First-principles data

Within rev-vdW-DF2, the band of the bend of SiH bonded to three Si (the lower in wavenumber of 2 such; 2 modes per cell) at the reacting site after the step Si2H6(g) → SiH3* + SiH3* (at two bonded surface atoms (bare Ge and bare Ge)) on H/Si(110) (H-capped everywhere but the reacting site) (cell area 1.3 nm²) (remark: the product may have lower forms) is found to have an intensity-weighted mean harmonic frequency of 591 cm^-1.
Within HSE06 at r²SCAN's lattice, a C interstitial (C(i)) in alpha-quartz SiO2 (charge 0, C1 symmetry, local vibrational mode: the highest of 2, mainly a stretch of O-C) (remark: its lab check passed, but had no case like this) is found to have a harmonic vibrational frequency of 1727 cm^-1.